Computed values

In2Ga2AsP2Sb (P2) by SevenNet-l3i5 (machine-learned potential) -> lowest optical phonon at the zone centre (negative if imaginary) 64.89 cm⁻¹
Ti6ZnAs2 (P-62m) by PBEsol (remark: without LO-TO splitting) -> highest zone-center phonon 331 cm-1
KBeSb (P63/mmc) by PBEsol (remark: doubtful) -> static dielectric constant 10.6
L12 Fe3Pt (Pm-3m), +2.4% biaxial strain in the (110) plane, other dimensions held by HSE06 (remark: doubtful: the cells may be in different spin or electronic states, so their differences needn't come from the stated change) -> energy relative to the unstrained cell -40.26 meV/atom, mean in-plane stress, positive in tension 3.334 GPa
Ti2MoNi (P4/mmm) by PBEsol -> bulk modulus 175 GPa
Rh6AsP3 (Fmm2) by SCAN (remark: doubtful: it includes the strain energy of another functional's geometry) -> energy of mixing from Rh3P2 and Rh3As2 in the P-4m2 structure 0.839 meV/atom
BiGaF6 (R-3), +1% biaxial strain in the (11-20) plane by r²SCAN (remark: without LO-TO splitting) -> highest zone-center phonon 582 cm-1
Ti3V3C2N4 (P3m1) by r2SCAN+SOC -> density of states within about 0.4 eV of the Fermi level 0.464 states/eV per atom